DFT results

formula  method  d_TS(Co-I), breaking bond [Å]  ν_imag of the transition state (magnitude, slab frozen) [cm-1]  net Bader charge on the adsorbate in the activated complex [e]  ΔZPE‡ (forward) [eV]
the reaction CoI* → Co* + I* on Co(0001)  rev-vdW-DF2  3.12  43  -0.16  0.00